* Al1 Rh2 Ta1 in P4/mmm, uniaxial strain ε = -3% along [110]: rev-vdW-DF2 volume 14.4 Å^3/atom